Simulation summary

Formula, Space group, System, Method, Remark, Result
4H-SiC, P63mc, "Sc on Si's site next to interstitial F, 4H polytype, charge -2, on the Si site with 4 C at 1.88 to 1.89 Å, atom: Sc with 4 C at 2.13 to 2.18 Å and 1 F at 2.21 Å, part of the defect", PBEsol ΔSCF on r²SCAN geometries, "such values missed their lab check, which had only other elements", core-level Sc 2p binding-energy shift (relative to Sc on Si's site at charge -1) -0.37 eV
cubic Sc2O3, Ia-3, "N on O's site next to a vacancy of Sc, charge +2, on the Sc site with 6 O at 2.08 to 2.16 Å, atom: Sc with 5 O at 2.01 to 2.11 Å, 2.3 Å from the defect", HSE06 ΔSCF on r²SCAN geometries, "such values missed their lab check, which had only other elements", core-level Sc 2p binding-energy shift (relative to the same site in the perfect crystal) 0.53 eV; core-level Sc 2p binding-energy shift (relative to the mean over Sc's sites in the perfect crystal) 0.50 eV